Pb2SSe(110) slab (I4_1/amd, no. 141), 8.5-Å-thick slab; HSE; E_vac − E_VBM 5.01 eV
MgCdZn3Te5 (Imm2), (010) surface, 8.8 Å film; TM; E_vac − E_VBM 5.40 eV
Sc3BiS6(010) slab (P2_1/m, no. 11), 3.8-Å-thick slab; HSE; E_vac − E_VBM 6.84 eV
MgZn5O6(100) slab (C2/m, no. 12), 12.8-Å-thick slab; r2SCAN+D4; E_vac − E_VBM 5.16 eV